Compound	Symmetry	System	Method	Remark	Result
2H-copper(I) aluminate	P63/mmc	As_O, 1/16 substitution	r²SCAN+rVV10	-	net spin moment of the cell 1 μB; largest spin moment on one atom 0.206 μB
Sr2CoZnO2Se2	Cm	neutral V_Se (next to 3 Co), calculated in a cell of 32 atoms	HSE06 hybrid DFT	-	net spin moment of the cell 0.000 μB; largest spin moment on one atom 2.401 μB
wurtzite zinc monoselenide	-	Cr_Zn, 1/18 substitution	r2SCAN meta-GGA	-	net spin moment of the cell 4 μB; largest spin moment on one atom 3.627 μB
In2GaN3	C2221	neutral V_Ga, calculated in a cell of 24 atoms	WC	-	net spin moment of the cell 2.991 μB; largest spin moment on one atom 0.758 μB
Sc2MoO6	P42/mnm	neutral Sc_Mo, calculated in a cell of 36 atoms	r²SCAN+D3(BJ)	-	net spin moment of the cell 2.945 μB; largest spin moment on one atom 0.498 μB
chalcopyrite silver aluminum disulfide	I-42d	Te_Al, 1/10 substitution	r2SCAN meta-GGA	-	net spin moment of the cell 1 μB; largest spin moment on one atom 0.275 μB
ThS2	Fm-3m	neutral Th vacancy, 48-atom cell	DFT-LDA	doubtful: the moment doesn't fit the electron count, so bands are partly filled on this k-mesh	net spin moment of the cell 2.187 μB; largest spin moment on one atom 0.120 μB
CsAgO	I4/mmm	neutral V_Cs, calculated in a cell of 36 atoms	r2SCAN meta-GGA	-	net spin moment of the cell 1 μB; largest spin moment on one atom 0.115 μB
AcSCl	F-43m	Se_Cl, 1/16 substitution	DFT (PBEsol)	-	net spin moment of the cell 1 μB; largest spin moment on one atom 0.348 μB
CuFeI4	C2	Co_Fe, 1/6 substitution	r2SCAN meta-GGA	-	net spin moment of the cell 1 μB; largest spin moment on one atom 3.712 μB
ZrS2I2	-	As_S (site 2 of 2) in a sheet, 1/12 substitution	r²SCAN+rVV10	-	net spin moment of the cell 1 μB; largest spin moment on one atom 0.186 μB
sellaite (magnesium difluoride)	-	O_F, 12.5% O-doped	DFT-LDA	-	net spin moment of the cell 1 μB; largest spin moment on one atom 0.517 μB
H3Sn2PCO3Cl2	P-1	As substituting for C, 1 in 4	DFT-LDA	-	net spin moment of the cell 1.001 μB; largest spin moment on one atom 0.188 μB
CuFeCl3Br	P1	neutral Cl vacancy (site 3 of 3), 24-atom cell	r2SCAN meta-GGA	-	net spin moment of the cell 0.997 μB; largest spin moment on one atom 3.775 μB
half-Heusler VCoGe	-	As_Ge, 1/8 substitution	rev-vdW-DF2	doubtful	net spin moment of the cell 0.004 μB; largest spin moment on one atom 0.001 μB
Cs2NaErF6	I4/mmm	Rb_Cs, 1/6 substitution	DFT (PBEsol)	not the ground state; doubtful: a reported test of magnetic order or of stability may not show what is said of it	net spin moment of the cell 9 μB